Calculations on solid Zn(C7H9N)2(C2H3OS)2 (C7H9N has SMILES Cc1cncc(C)c1, C2H3OS has SMILES CC(=O)[S-]) (2 formula units per primitive cell of the P-1 molecular crystal) with rev-vdW-DF2 yield an average Zn-S bond distance of 2.321 angstrom, an average Zn-N bond distance of 2.064 angstrom, an intermolecular d_min(O···H) of 2.21 angstrom, an intermolecular d_min(S···H) of 2.78 angstrom, a minimum intermolecular H–H distance of 2.12 angstrom and an intermolecular d_min(Zn···C) of 4.37 angstrom.